Computed values

At the DFT-r2SCAN level, Bi3Ba4 in I-43d ((111) plane strained biaxially by +0.75%) (remark: doubtful) shows a near-Fermi-level density of states (DOS, window half-width ≈ 0.4 eV) of 0.631 states/eV per atom.

According to AM05, Sn6Cu5Pd in P-3m1 has a near-Fermi-level density of states (DOS, window half-width ≈ 0.4 eV) of 0.330 states/eV per atom.

According to DFT-r2SCAN, Sn3CuAu2 in Cm (-3% (010) biaxial strain, out-of-plane dimension fixed) (remark: doubtful) has a near-Fermi-level density of states (DOS, window half-width ≈ 0.4 eV) of 0.330 states/eV per atom and a ΔE vs. the undeformed cell of 26.82 meV atom⁻¹.

At the DFT-r2SCAN level, Cr2Ta in P6_3/mmc (at 20 gigapascals) shows a near-Fermi-level density of states (DOS, window half-width ≈ 0.4 eV) of 0.811 states/eV per atom.

At the DFT-r2SCAN level, bcc Bi shows a near-Fermi-level density of states (DOS, window half-width ≈ 0.4 eV) of 0.647 states/eV per atom.

According to DFT-PBEsol, Sn4Ni5Co3V4 in P-43m (remark: doubtful: the average over energy may be far from the value at the Fermi level itself, and can even change the other way) has a near-Fermi-level density of states (DOS, window half-width ≈ 0.4 eV) of 1.290 states/eV per atom.

At the DFT-r2SCAN level, Ru9MoNb2 in P4/mmm (at 4 gigapascals) shows a near-Fermi-level density of states (DOS, window half-width ≈ 0.4 eV) of 0.974 states/eV per atom.

At the DFT-r2SCAN level, Sn5Li13 in P-3m1 shows a near-Fermi-level density of states (DOS, window half-width ≈ 0.4 eV) of 0.176 states/eV per atom.

At the r2SCAN+D3(BJ) level, Mo3WTe8 in Pm shows a near-Fermi-level density of states (DOS, window half-width ≈ 0.4 eV) of 0.277 states/eV per atom.

At the DFT-r2SCAN level, Ru2P in Pnma ((001) plane strained biaxially by -1%) shows a near-Fermi-level density of states (DOS, window half-width ≈ 0.4 eV) of 0.802 states/eV per atom.

At the DFT-r2SCAN level, L12 MnPt3 in Pm-3m (spin-paired calculation) shows a near-Fermi-level density of states (DOS, window half-width ≈ 0.4 eV) of 1.830 states/eV per atom and an energy referenced to the solution from a ferromagnetic initial guess of 2703 meV per Mn atom.

At the DFT (LDA) level, Cr3GeO8 in Pmmm (cell parameters taken from Cr3SiO8) shows a near-Fermi-level density of states (DOS, window half-width ≈ 0.4 eV) of 0.369 states/eV per atom, a DOS spin polarization near E_F of 84.97 % and a highest spin moment of any atom of 2.004 μB.

According to DFT-r2SCAN, GeSi3C3Sn in P3m1 has a near-Fermi-level density of states (DOS, window half-width ≈ 0.4 eV) of 0.131 states/eV per atom.

At the rev-vdW-DF2 level, pyrite-type FeTe2 shows a near-Fermi-level density of states (DOS, window half-width ≈ 0.4 eV) of 0.346 states/eV per atom and an E − E(Pnnm) of 36.45 meV atom⁻¹.

At the DFT (LDA) level, Nb2W2S5Se3 in P3m1 (remark: doubtful) shows a near-Fermi-level density of states (DOS, window half-width ≈ 0.4 eV) of 0.377 states/eV per atom.

At the DFT (LDA) level, Fe2PtPd9 in P4/mmm shows a near-Fermi-level density of states (DOS, window half-width ≈ 0.4 eV) of 1.122 states/eV per atom, a DOS spin polarization near E_F of -24.47 % and a highest spin moment of any atom of 3.108 μB.